compound, case, functional, remark, "log10 of the reactive sticking probability at 300 °C, assuming no blocking by the layer"
CO* dissociation to C* and O* on the Mo(110) surface in the presence of preadsorbed oxygen (10.7 atoms/nm²), surface cell area 1.12 nm², harmonic transition-state theory on optB88-vdW//rev-vdW-DF2, "the same calculation in rev-vdW-DF2 missed its lab check on clean surfaces' barriers; the layer has a lower arrangement that the search missed; the layer rearranges into a higher form than its reference, and a lower one may exist; any barrier to entering the layer is left out", -0.9